DFT results

When a Zn3S2Se(10-10) slab (P31m) (11.5 Å film) is calculated with r2SCAN+SOC, the ionization potential is 6.21 eV.

When a Cu2MnMgS4(100) slab (I-42m) (8.0 Å film) is calculated with HSE06, the electron affinity is 4.91 eV.

We ran rev-vdW-DF2 on a 2D slab of PtZrSe2Te2 (Cm) (1 layer) (remark: doubtful) and found that its ionization potential is 5.01 eV.

We ran rVV10 on ZnSn2O3 (Pmmn) and found that its volume is 18.3 Å³ per atom.

We ran PBEsol on Fe substituting for Ni (next to 6 Au and 6 Ni) in Ni7Au2 (P-31m) (1 in 21) and found that its substitution energy is -0.10 eV.

When a Cd-on-vanadium substitution in t-VLaO4 (1 in 6) is calculated with r2SCAN (remark: doubtful), the substitution energy is 12.71 eV.

When an In-on-Ga substitution (site 1 of 3) in Al3Ga3AsSb5 (Pm) (1 in 6) is calculated with HSE06 (remark: doubtful: it includes the strain energy of another functional's geometry), the substitution energy is 0.11 eV.

We ran SevenNet-l3i5 (machine-learned potential) on CrIr (Pmma) and found that its volume is 13.1 Å³ per atom.